Computed values

Within r2SCAN, Zr replacing Y in YCuAsP [P4/nmm, No. 129] (substitution level 1/8) is found to have an electronic density of states near the Fermi level (within about 0.4 eV) of 0.166 states/eV per atom.
Within PBEsol, AlIn2GaTe4 [I422, No. 97] is found to have an electronic density of states near the Fermi level (within about 0.4 eV) of 0.173 states/eV per atom.
Pt5CdAs [P4/mmm, No. 123] was studied in WC (remark: doubtful), where its electronic density of states near the Fermi level (within about 0.4 eV) equals 0.436 states/eV per atom.
LiRhB2 [P-6m2, No. 187] was studied in rSCAN (remark: doubtful: the average over energy may be far from the value at the Fermi level itself, and can even change the other way), where its electronic density of states near the Fermi level (within about 0.4 eV) equals 0.358 states/eV per atom.
Sc2AgTiN4 [P-6m2, No. 187] was studied in PBEsol, where its electronic density of states near the Fermi level (within about 0.4 eV) equals 0.212 states/eV per atom.
Within r2SCAN, Si replacing As in ThCr2Si2-type BaRu2As2 (substitution level 1/10) is found to have an electronic density of states near the Fermi level (within about 0.4 eV) of 0.375 states/eV per atom.
Within PBEsol, a neutral vacancy on the Si sublattice (next to 1 C) in Si3CGe2 [P3m1, No. 156] (cell size N_atoms = 24) is found to have an electronic density of states near the Fermi level (within about 0.4 eV) of 0.236 states/eV per atom.
A neutral Ge vacancy in HfZn2Ge [P4/mmm] (32-atom cell) was studied in r2SCAN, where its electronic density of states near the Fermi level (within about 0.4 eV) equals 0.300 states/eV per atom.
ZrPtSe4 [P-3m1, No. 164] was studied in LDA, where its electronic density of states near the Fermi level (within about 0.4 eV) equals 0.196 states/eV per atom.
A neutral C interstitial in Ta3B2 [P4/mbm] (30-atom cell) was studied in r2SCAN, where its electronic density of states near the Fermi level (within about 0.4 eV) equals 0.240 states/eV per atom.
A neutral vacancy on the Si sublattice in B27 TiSi (cell size N_atoms = 32) was studied in r2SCAN, where its electronic density of states near the Fermi level (within about 0.4 eV) equals 0.530 states/eV per atom.
Ag substituting for Pt (site 3 of 4) in Pt4GeSi3 [Pm] (1 in 16) was studied in r2SCAN+rVV10, where its electronic density of states near the Fermi level (within about 0.4 eV) equals 0.252 states/eV per atom.
Within rSCAN, WAl4 [I4/m] is found to have an electronic density of states near the Fermi level (within about 0.4 eV) of 0.427 states/eV per atom.
Within PBE, N replacing O (site 1 of 3) in BaSrTa2O6 [P4/mmm, No. 123] (4.17% N substitution) is found to have an electronic density of states near the Fermi level (within about 0.4 eV) of 0.239 states/eV per atom.
Within PBEsol, Ag replacing Sr in Sr2Sc2CAs2 [P-6m2, No. 187] (substitution level 1/8) is found to have an electronic density of states near the Fermi level (within about 0.4 eV) of 0.370 states/eV per atom.
Within PBEsol, Zr3Ta3Al2C4 [P-3m1, No. 164] is found to have an electronic density of states near the Fermi level (within about 0.4 eV) of 0.309 states/eV per atom.
O replacing N (next to 4 Hf, 1 Ti and 1 Zr) in Hf2ZrTiN4 [Cmmm, No. 65] (6.25% O substitution) was studied in PBEsol, where its electronic density of states near the Fermi level (within about 0.4 eV) equals 0.355 states/eV per atom.
Within PBE, neutral antisite Si on the Sn sublattice (site 2 of 2) in GeSi2C2Sn [P3m1, No. 156] (cell size N_atoms = 36) is found to have an electronic density of states near the Fermi level (within about 0.4 eV) of 0.132 states/eV per atom.
Within r2SCAN+D3(BJ), SnGe6C [P3m1, No. 156] is found to have an electronic density of states near the Fermi level (within about 0.4 eV) of 0.051 states/eV per atom.
A neutral vacancy on the Tl sublattice in CsCl-type CaTl (cell size N_atoms = 32) was studied in PBE, where its electronic density of states near the Fermi level (within about 0.4 eV) equals 0.562 states/eV per atom.
A neutral vacancy on the Hf sublattice in HfZr [R-3m, No. 166] (cell size N_atoms = 32) was studied in PBEsol, where its electronic density of states near the Fermi level (within about 0.4 eV) equals 1.399 states/eV per atom.
Hg replacing Al (site 2 of 2) in D022 ZrAl3 (substitution level 1/27) was studied in r2SCAN, where its electronic density of states near the Fermi level (within about 0.4 eV) equals 0.366 states/eV per atom.
In replacing Li in LiAuSn2 [P-3m1, No. 164] (substitution level 1/9) was studied in r2SCAN, where its electronic density of states near the Fermi level (within about 0.4 eV) equals 0.310 states/eV per atom.
Within r2SCAN, a neutral vacancy on the Nb sublattice in TiNbB4 [P-3m1, No. 164] (cell size N_atoms = 54) is found to have an electronic density of states near the Fermi level (within about 0.4 eV) of 0.196 states/eV per atom.